{"compound": "RbNaZnS2", "space_group": "C2/c", "method": "MS0", "remark": "doubtful: it includes the strain energy of another functional's geometry", "E_f [eV atom⁻¹]": -1.1}
{"compound": "In2GaAl3Sb6", "space_group": "P3m1", "method": "PET-OMat-S (machine-learned potential)", "E_f [eV atom⁻¹]": -0.1}
{"compound": "Hf2Te", "space_group": "I4/mmm", "method": "MS2", "E_f [eV atom⁻¹]": -0.4}
{"compound": "ordered Hf0.5Zr1.5In", "space_group": "P-3m1", "method": "DFT (r2SCAN)", "E_f [eV atom⁻¹]": -0.3}
{"compound": "lead monoselenide", "space_group": "P6_3mc", "method": "optPBE-vdW", "E_f [eV atom⁻¹]": -0.4, "experimental value": "PbSe (Fm-3m): formation enthalpy = -102.9 kJ/mol (298 K)"}
{"compound": "ordered Li3AuI0.5Br1.5", "space_group": "C2", "method": "DFT (r2SCAN)", "E_f [eV atom⁻¹]": -1.2}
{"compound": "ordered Cd0.8Mg0.2Se0.8Te0.2", "space_group": "Imm2", "method": "DFT (PBEsol)", "E_f [eV atom⁻¹]": -0.6}
{"compound": "silver orthothiophosphate", "space_group": "Pmn2_1", "method": "DFT (r2SCAN)", "E_f [eV atom⁻¹]": -0.3}